First-principles data

Formula	Symmetry	System	Theory	Remark	Result
cesium hexafluoroiodate(V) (CsIF6)	R-3m	-	MS2	doubtful	m_h* (harmonic average over directions) 5.250 m0
F1 Ga1 S1	P3m1	under 1 GPa pressure	AK13	-	computed direct gap E_g,dir 4.631 eV